Calculated properties

compound, symmetry, system, functional, remark, result
orthorhombic Al4Cu2IrNi, "Cmm2, No. 35", -, HISS, -, D(E) averaged from about 0.4 eV below to about 0.4 eV above EF 0.213 states/eV per atom
hexagonal Pt2Sn2Zn3, "P63/mmc, No. 194", "point defect In_Zn (9-fold site), 1 in every 18 substituted", GGA-PBEsol, -, D(E) averaged from about 0.4 eV below to about 0.4 eV above EF 0.269 states/eV per atom
tetragonal PdPt5, "P4/mmm, No. 123", "point defect Cd_Pd, 1 in every 4 substituted", HSE, -, D(E) averaged from about 0.4 eV below to about 0.4 eV above EF 1.083 states/eV per atom
monoclinic Ge3Mo5, "C2/c, No. 15", -, OFR2, -, D(E) averaged from about 0.4 eV below to about 0.4 eV above EF 0.691 states/eV per atom
Hf5N4, R-3m, "O substituting for N (site 2 of 2), 1 in 16", r²SCAN, -, D(E) averaged from about 0.4 eV below to about 0.4 eV above EF 0.398 states/eV per atom
orthorhombic As2Sc7Te2, "Imm2, No. 44", "neutral point defect Vac_Te (8-fold site), 33 atoms per supercell", r2SCAN+SOC, "doubtful: the average over energy may be far from the value at the Fermi level itself, and can even change the other way", D(E) averaged from about 0.4 eV below to about 0.4 eV above EF 0.901 states/eV per atom
monoclinic Al3Ti8, "C2/m, No. 12", "point defect Zn_Al (next to 12 Ti), 1 in every 9 substituted", GGA-PBEsol, -, D(E) averaged from about 0.4 eV below to about 0.4 eV above EF 1.059 states/eV per atom
monoclinic Al6Ir5, "C2/m, No. 12", "point defect Zn_Al (12-fold site), 1 in every 18 substituted", HSE, -, D(E) averaged from about 0.4 eV below to about 0.4 eV above EF 0.188 states/eV per atom
PtTe2, P-3m1, -, MS0, -, D(E) averaged from about 0.4 eV below to about 0.4 eV above EF 0.383 states/eV per atom
tetragonal C5NbZr4, "I4/mmm, No. 139", "point defect Hf_Nb, 1 in every 5 substituted", HSE, -, D(E) averaged from about 0.4 eV below to about 0.4 eV above EF 0.152 states/eV per atom
trigonal Ga3Hf3NiRh2, "P31m, No. 157", "neutral point defect Ga_Hf, 27 atoms per supercell", vdW-DF3-opt1, -, D(E) averaged from about 0.4 eV below to about 0.4 eV above EF 0.507 states/eV per atom
monoclinic GaNi3Pt4, "C2/m, No. 12", -, GGA-PBEsol, -, D(E) averaged from about 0.4 eV below to about 0.4 eV above EF 1.185 states/eV per atom; spin polarisation in the vicinity of the Fermi level -31.58 %; maximum site-projected spin moment 0.643 μB
orthorhombic Ga2O2Sc5Y, "Amm2, No. 38", -, GGA-PBEsol, -, D(E) averaged from about 0.4 eV below to about 0.4 eV above EF 0.722 states/eV per atom; GH 67.83 GPa; E_Hill 166.2 GPa; Γ-point frequency of the computational cell's topmost phonon branch 403.9 1/cm; ΔE_mix vs. Cmcm Y3GaO and Cmcm Sc3GaO 20.66 meV atom⁻¹; ν_VRH 0.225
orthorhombic Cu2Fe2La3Si4, "Immm, No. 71", -, GAM, -, D(E) averaged from about 0.4 eV below to about 0.4 eV above EF 0.763 states/eV per atom
trigonal C6MoSi4W, "P3m1, No. 156", "point defect Al_Si (site 1 of 4), 1 in every 16 substituted", HSE, -, D(E) averaged from about 0.4 eV below to about 0.4 eV above EF 0.196 states/eV per atom
monoclinic Ga4Y3Zn4, "C2/m, No. 12", "neutral point defect Vac_Zn, 33 atoms per supercell", r²SCAN, -, D(E) averaged from about 0.4 eV below to about 0.4 eV above EF 0.331 states/eV per atom
trigonal Co2NiPd, "P3m1, No. 156", "point defect Cu_Pd (next to 3 Co and 9 Pd), 25% Cu doping", AM05+SOC, "doubtful: the average over energy may be far from the value at the Fermi level itself, and can even change the other way", D(E) averaged from about 0.4 eV below to about 0.4 eV above EF 1.096 states/eV per atom
monoclinic GeS2Sc4, "P21/m, No. 11", "neutral point defect Vac_Sc (next to 2 Ge, 3 S and 1 Sc), 28 atoms per supercell", HSEsol, -, D(E) averaged from about 0.4 eV below to about 0.4 eV above EF 0.452 states/eV per atom
Co2Sb3, R-3c, "neutral N interstitial, 30-atom cell", GGA-PBEsol, "doubtful: the average over energy may be far from the value at the Fermi level itself, and can even change the other way", D(E) averaged from about 0.4 eV below to about 0.4 eV above EF 0.641 states/eV per atom
rhombohedral Ag2Au2In, "R3m, No. 160", "neutral point defect Vac_Au (next to 9 Au and 3 In), 35 atoms per supercell", GGA-PBEsol, -, D(E) averaged from about 0.4 eV below to about 0.4 eV above EF 0.326 states/eV per atom
Ir2InGa, P4/mmm, "Al substituting for Ga, 1 in 8", r²SCAN, -, D(E) averaged from about 0.4 eV below to about 0.4 eV above EF 0.304 states/eV per atom
IrPt2PdSi4, Pm, -, DFT-LDA, -, D(E) averaged from about 0.4 eV below to about 0.4 eV above EF 0.240 states/eV per atom
monoclinic AgAl, "C2/m, No. 12", "neutral point defect O_i, 24 atoms per supercell", r²SCAN, -, D(E) averaged from about 0.4 eV below to about 0.4 eV above EF 0.244 states/eV per atom
AgNiTe2, R-3m, "neutral Te vacancy, 28-atom cell", r2SCAN+rVV10, -, D(E) averaged from about 0.4 eV below to about 0.4 eV above EF 0.516 states/eV per atom